{"formula": "bare Ru(0001) as against amorphous HfO2 with 6.7 × 10¹⁴ OH/cm²", "case": "initial uptake of tetrakis(dimethylamido)hafnium after the inhibitor chlorotrimethylsilane (100 Pa; a full layer wherever it stays), precursor pressure of 10 Pa", "xc": "transition-state theory on rev-vdW-DF2//r2SCAN+rVV10 (no better than guessing on published processes)", "remark": "this method missed its lab check on sticking probabilities; first steps on ideal surfaces, not a film's selectivity; one patch of a glass that a learned potential made; this approach missed its lab check on selectivity; uptake on HfO2 is rough; uptake on Ru(0001) may be too high", "log10 uptake rate on Ru(0001) minus log10 uptake rate on HfO2 at 150 °C": 0.0, "log10 uptake rate on Ru(0001) minus log10 uptake rate on HfO2 at 250 °C": 0.0}
{"formula": "Ag", "sg": "Fm-3m", "case": "W_Ag at the (111) intrinsic stacking fault", "xc": "r²SCAN", "remark": "this method missed its lab check", "change in fault energy per 1% of sites, estimated for a dilute random solid solution [mJ/m²]": 2.6}
{"formula": "gas-phase dissociative ionization e⁻ + AlF3(PMe3) → AlF3 + PMe3⁺ + 2 e⁻", "xc": "r2SCAN-D4//ωB97X-D3(BJ)", "remark": "not checked against measurements", "Eth (thermochemical, 0 K) [eV]": 9.11}
{"formula": "L12 Al3Sc", "case": "zinc-on-aluminum substitution", "xc": "RPBE", "remark": "not checked against measurements", "P_min, lowest principal value of the elastic dipole tensor Pij (P > 0 for expansion) [eV]": -0.6, "median of the three elastic dipole tensor eigenvalues (positive when the crystal tends to expand) [eV]": -0.2, "largest principal value of the elastic dipole tensor (positive for lattice expansion) [eV]": -0.2}